First-principles data

| Formula | Symmetry | System | Method | Result |
|---|---|---|---|---|
| Zn2SSe | P3m1 | +0.5% biaxial strain in the (0001) plane | PET-OMAD-S (machine-learned potential) | E_strained − E_unstrained 0.466 meV per atom; mean biaxial stress (tension positive) 0.708 GPa |
| Al3As2Sb | I-4m2 | - | HSE03 | calculated band gap 1.7 eV |
| ordered In0.4Ga0.6N | C2, #5 | - | GGA-PBE | minimum optical phonon frequency ω_min at the Γ point (imaginary modes negative) 134.6 cm⁻¹ |
| Ca4ScV2O9 | Fmm2 | - | r2SCAN meta-GGA | magnetic moment per atom 0.0 μ_B/atom |